pristine W(110) compared to a-SiO₂ with a surface OH density of 4.1 per nm², initial uptake of bis(cyclopentadienyl)dimethylhafnium after the inhibitor acetylacetone (enol) (100 Pa; a full layer wherever it stays), P_prec = 10 Pa / transition-state theory on optB88-vdW//r²SCAN+rVV10 (no better than guessing on published processes) (remark: r2SCAN+rVV10 missed its lab check on sticking probabilities; first steps on ideal surfaces, not a film's selectivity; one patch of a glass that a learned potential made; the slab has a lower form; this approach missed its lab check on selectivity; uptake on W(110) is rough) / log10 of the ratio of the uptake rate on W(110) to that on SiO₂ at 150 °C -24.8 / log10 of the ratio of the uptake rate on W(110) to that on SiO₂ at 250 °C -21.6 / log10 of the ratio of the uptake rate on W(110) to that on SiO₂ at 350 °C -19.6